Crystal, Space group, Case, Functional, Remark, Result
wurtzite OZn, "P6_3mc, No. 186", "Pb-for-Zn substitution, spin-polarized, total moment 0 μB at charge state +2 and 1 μB at charge state +1", HISS, "such barriers missed their lab check, and real ones can be far lower", Marcus capture barrier (electron capture at charge +2) 0.15 eV; classical capture barrier from the configuration-coordinate curves (hole capture at charge +1) 0.09 eV; Marcus capture barrier (hole capture at charge +1) 0.09 eV
Si-I, -, "In–S defect pair (In_Si–S_Si), spin-polarized, total moment 0 μB at charge state +1 and 1 μB at charge state 0", HSE06, "such barriers missed their lab check, and real ones can be far lower", Marcus capture barrier (electron capture at charge +1) 0.10 eV
beta-Ga2O3, "C2/m, No. 12", "Bi-for-Ga substitution, Ga site with O coordination number 6 and average bond distance 2.00 Å, supercell moment 0 μB for charge +2, 1 μB for charge +1", HISS, "such barriers missed their lab check, and real ones can be far lower", Marcus capture barrier (electron capture at charge +2) 0.29 eV
C, Fd-3m, "O on C's site, net spin 0 μB at charge 0 and 1 μB at charge -1", DD-r2SCAN, "the spin is unsure; may be a broken-symmetry spin state; other motions may carry the capture; such barriers missed their lab check, and real ones can be far lower", Marcus capture barrier (electron capture at charge 0) 1.37 eV